We ran WC on ZnMnAsO [P4/nmm] (spins parallel) and found that its largest spin moment on one atom is 3.653 μB.

We ran r2SCAN on Rh2Pt5 [C2/m, monoclinic] (+1% uniaxial strain along [100]) and found that its longest distance from Pt to its first shell of neighbours is 2.814 Å and its mean transverse strain is -0.373 %.

When RbCrTeO6 [P312, trigonal] is calculated with PET-OMat-S (machine-learned potential) (remark: without LO-TO splitting), the highest zone-center phonon is 656 cm⁻¹.

When Ca2ZnNSb [P21/m, monoclinic] (+1% biaxial strain in the (100) plane) is calculated with r2SCAN+rVV10, the computed band gap is 0.6 eV.

We ran PBEsol on Mg2ZnHg3O6 [C2/m, monoclinic] and found that its mean distance from the Zn site to its 6 nearest neighbours is 2.121 Å.

When V6AlSn [Pm-3, cubic] is calculated with HISS, the magnetic moment is 0.4 μB per atom.

We ran PET-OMat-S (machine-learned potential) on Nb3Cr5 [Im-3m, cubic] and found that its volume is 14 Å³ per atom.

When Fe3As2O8 [P-1, triclinic] (+2% biaxial strain in the (001) plane, other dimensions held) is calculated with HISS, the magnetic moment is 0.9 μB per atom.